- CaMnP2Rh (100) in #119, t_film = 3.9 Å: r²SCAN ionization energy 3.39 eV
- Pb3S4Sn (010) in #11, t_film = 10.3 Å: r²SCAN ionization energy 4.58 eV